Co4N (Pm-3m), on the lattice of Mn4N; PBEsol; mean distance to the nearest neighbour 1.997 Å; mean distance from the Co site to its first shell of neighbours 2.354 Å
Ti3HfN4 (#123), (001) plane strained biaxially by +1%, remaining dimensions unchanged; PBE; mean distance to the nearest neighbour 2.111 Å; shortest distance from Hf to its first shell of neighbours 2.196 Å; longest distance from Hf to its first shell of neighbours 2.208 Å
AlCoMnSi (#216), +1.5% [111] uniaxial strain, lateral dimensions fixed; PBE; mean distance to the nearest neighbour 2.444 Å; shortest distance from Al to its first shell of neighbours 2.447 Å; longest distance from Al to its first shell of neighbours 2.472 Å
In3GaN4 (Pm), on the lattice of In3AlN4; r²SCAN; mean distance to the nearest neighbour 2.040 Å; mean distance from the Ga site to its 4 nearest neighbours 1.981 Å
tantalum diselenide, two-dimensional crystal; PBEsol; mean distance to the nearest neighbour 2.587 Å; height between the outermost atoms 3.341 Å; lattice constant a 3.421 Å; mean distance from the Se site to its 3 nearest neighbours 2.587 Å
GeSSe (P3m1), on the lattice of SnSSe; PBE+D3(BJ); mean distance to the nearest neighbour 2.571 Å; mean distance from the Ge site to its 6 nearest neighbours 2.575 Å
Ni5Cd4Ga (P4/m), on the lattice of Ni5Zn4Ga; PBE; mean distance to the nearest neighbour 2.439 Å; mean distance from the Cd site to its 14 nearest neighbours 2.705 Å
PtAg2NiSi4 (Pm), on the lattice of PtPd2NiSi4; PBE; mean distance to the nearest neighbour 2.387 Å; mean distance from the Ag site to its 10 nearest neighbours 2.694 Å
AlRu2Ga (#225), using the GaNi2Al cell parameters; PBEsol; mean distance to the nearest neighbour 2.482 Å; mean distance from the Ru site to its 8 nearest neighbours 2.482 Å
Na3NbO8 (I-42m), +2% biaxial strain in the (001) plane, other dimensions held; PBE; mean distance to the nearest neighbour 1.781 Å; shortest distance from Na to its first shell of neighbours 2.437 Å; longest distance from Na to its first shell of neighbours 2.456 Å
VGeO4 (Cmmm), on the lattice of MnGeO4; PBE; mean distance to the nearest neighbour 1.906 Å; mean distance from the V site to its 6 nearest neighbours 1.922 Å
vanadium nitride (#187), using the WN cell parameters; PBEsol; mean distance to the nearest neighbour 2.185 Å; mean distance from the V site to its 6 nearest neighbours 2.185 Å
Pb2GeSe3 (P3m1), P3m1 order with 33% unlike pairs; PBEsol (remark: doubtful: the cells may differ in a second way, such as a distortion that only some of them made, so their differences needn't come from the stated change); mean distance to the nearest neighbour 2.915 Å
NiPdSi2 (#31), (100) plane strained biaxially by -3%, remaining dimensions unchanged; PBE; mean distance to the nearest neighbour 2.318 Å; shortest distance from Ni to its first shell of neighbours 2.318 Å; longest distance from Ni to its first shell of neighbours 2.760 Å
ZnHf3 (#25), using the Ta3Zn cell parameters; PBEsol; mean distance to the nearest neighbour 2.815 Å; mean distance from the Hf site to its 12 nearest neighbours 2.890 Å
Co2GeSi (#4), +1% [010] uniaxial strain, lateral dimensions fixed; PBE; mean distance to the nearest neighbour 2.345 Å; shortest distance from Si to its first shell of neighbours 2.324 Å; longest distance from Si to its first shell of neighbours 2.856 Å
PdPtGeSi (Pm), on the lattice of PdNiGeSi; PBEsol; mean distance to the nearest neighbour 2.407 Å; mean distance from the Pt site to its 10 nearest neighbours 2.610 Å
Ga3InO6 (#8), -3% [100] uniaxial strain, lateral dimensions fixed; PBE; mean distance to the nearest neighbour 1.897 Å; shortest distance from O to its first shell of neighbours 1.838 Å; longest distance from O to its first shell of neighbours 2.206 Å
PbGeSSe (#26), using the SnGeSSe cell parameters; PBEsol; mean distance to the nearest neighbour 2.514 Å; mean distance from the Pb site to its 3 nearest neighbours 2.863 Å
BiLi2F5 (#87); LDA; mean distance to the nearest neighbour 1.908 Å
AlGa3N2As2 (#35), (001) plane strained biaxially by +1%, remaining dimensions unchanged; PBEsol; mean distance to the nearest neighbour 2.115 Å; shortest distance from Ga to its first shell of neighbours 2.083 Å; longest distance from Ga to its first shell of neighbours 2.087 Å
MoHf4W3Si8 (#6), using the W3Ti4MoSi8 cell parameters; PBEsol; mean distance to the nearest neighbour 2.469 Å; mean distance from the Hf site to its 7 nearest neighbours 2.614 Å
In5AlP6 (Cm), -3% uniaxial strain along [001], other dimensions held; PBEsol; mean distance to the nearest neighbour 2.454 Å; shortest distance from P to its first shell of neighbours 2.347 Å; longest distance from P to its first shell of neighbours 2.535 Å
GdYSi4 (I-4m2), +1.12% shear strain between [001] and [100]; PBEsol; mean distance to the nearest neighbour 2.560 Å; shortest distance from Y to its first shell of neighbours 3.020 Å; longest distance from Y to its first shell of neighbours 3.135 Å